Calculated properties

HgBr3 [C2] by PET-OMat-S (machine-learned potential) -> formation energy -0.50 eV per atom
MnInSi [Pnma] by PBEsol -> formation energy 0.18 eV per atom